First-principles data

r2SCAN+rVV10 gives tetragonal SnMnCu₂Te₄ (I4̄2m, no. 121) a per-atom electron population of the occupied Sn(5p) states of 2.2, a per-atom electron population of the occupied Te(5s) states of 1.8, a DOS-weighted average of E − E_VBM over occupied Te 5s states of -11.74 eV, a per-atom electron population of the occupied Te(5p) states of 4.6 and a DOS-weighted average of E − E_VBM over occupied Te 5p states of -3.23 eV. DFT (r2SCAN) predicts that orthorhombic Pt₄RhNb (Cmmm, no. 65) has an ε2 at 3 eV excluding the intraband (Drude) term of 24 and an ε2 at 5 eV excluding the intraband (Drude) term of 7.6. DFT (r2SCAN) gives orthorhombic Mg₂Ca₅Sr (Immm, no. 71) a shear modulus of 9.1 GPa, a modulus of elasticity in tension of 23.5 GPa, a Poisson's ratio of 0.29, a ρ of 1.75 g cm⁻³, a bulk modulus of elasticity of 18.3 GPa and a universal anisotropy of 0.32. r2SCAN+rVV10 predicts that C2H12Br4HgN2O (P21/m) has a per-atom electron population of the occupied C(2p) states of 2.9, a DOS-weighted average of E − E_VBM over occupied C 2p states of -5.58 eV, a per-atom electron population of the occupied O(2p) states of 5.0, a DOS-weighted average of E − E_VBM over occupied O 2p states of -4.37 eV, a per-atom electron population of the occupied Br(4p) states of 5.6 and a DOS-weighted average of E − E_VBM over occupied Br 4p states of -0.91 eV. DFT (r2SCAN) predicts that monoclinic Pt₄Ni₃Ta₂ (C2/m, no. 12) has a per-atom electron population of the occupied Ta(5d) states of 3.9, a mean energy of the filled tantalum 5d states measured from the Fermi level of -3.41 eV, a per-atom electron population of the occupied Ni(3d) states of 8.8, a mean energy of the filled nickel 3d states measured from the Fermi level of -1.60 eV, a per-atom electron population of the occupied Pt(5d) states of 8.9 and a mean energy of the filled platinum 5d states measured from the Fermi level of -4.07 eV. DFT (r2SCAN) predicts that tetragonal Fe₃V₅ (P4/mmm, no. 123) has a bare intraband plasma frequency ħω_p of 3.71 eV, a minimum Drude plasma frequency over polarization directions of 2.42 eV, an energy of the lowest plasmon mode of 15.85 eV, a solar absorptivity of the opaque material of 39 %, a T_vis of a 10 nm film of 18 % and a width of the hyperbolic frequency range of 0.00 eV. DFT (r2SCAN) gives cubic PtBiBa₂O₆ (Fm3̄m, no. 225) a Ba 5d projected DOS at the Fermi level (states/eV per Ba atom) of 0.065, a Bi 6s projected DOS at the Fermi level (states/eV per Bi atom) of 0.27, a Bi 6p projected DOS at the Fermi level (states/eV per Bi atom) of 0.025, a Pt 5d projected DOS at the Fermi level (states/eV per Pt atom) of 1.83 and an O 2p projected DOS at the Fermi level (states/eV per O atom) of 0.50. DFT (r2SCAN) gives hexagonal TiZrCSb (P6̄m2, no. 187) a Ti–C nearest-neighbor distance of 2.20 angstrom, a Zr–C nearest-neighbor distance of 2.31 angstrom, a Ti–Sb nearest-neighbor distance of 2.88 angstrom and a Zr–Sb nearest-neighbor distance of 3.03 angstrom. DFT (r2SCAN) predicts that hexagonal Al₂CrHf₆ (P6̄2m, no. 189) has an avg. Bader charge (Hf) of 0.73 e, an avg. Bader charge (Cr) of -1.65 e and an avg. Bader charge (Al) of -1.36 e. DFT (r2SCAN) gives orthorhombic PtLa₅Ge₂ (Pbam, no. 55) an average volume per atom of 29.8 Å³/atom. DFT (r2SCAN) gives orthorhombic Co₃Hf₂Si₄ (Pbcn, no. 60) an electric field gradient (EFG) Vzz at hafnium nuclei of -16.8 ×10²¹ V/m², a quadrupole asymmetry parameter for hafnium of 0.89, a magnitude of e²qQ/h at the Hf site of 1365 MHz and a frequency of the uppermost Hf NQR line of 268 MHz. DFT (r2SCAN) gives cubic Ta₂Zr (Fd3̄m, no. 227) a shortest Ta–Ta distance of 2.78 angstrom and a Zr–Ta nearest-neighbor distance of 3.26 angstrom. r2SCAN+U gives trigonal FrVS₂O₈ (P3̄, no. 147) a ΔEf of -1.97 eV atom⁻¹. DFT (r2SCAN) predicts that cubic MgY₃O (Pm3̄m, no. 221) has an electronic density of states at the Fermi level N(EF) of 0.45 per eV per atom. DFT (r2SCAN) predicts that Ca2MnN2 (C2/m) has a bandgap pressure coefficient αP of 30.8 meV/GPa, a theoretical change in band gap per unit volumetric strain of -2.59 eV, a theoretical derivative of the smallest direct gap with respect to ln V of -2.59 eV, a logarithmic derivative of the magnetic moment with respect to volume of 0.97 and a bulk modulus of elasticity of 84.1 GPa. DFT (r2SCAN) predicts that tetragonal CoCe₂BaS₅ (I4/mcm, no. 140) has an avg. Bader charge (Ba) of 1.53 e, an avg. Bader charge (Ce) of 1.87 e, an avg. Bader charge (Co) of 0.87 e and an avg. Bader charge (S) of -1.23 e.